First-principles data

[rVV10] CaSnBr4 in C2/m: lowest optical phonon at the zone centre (negative if imaginary) = 32.44 cm⁻¹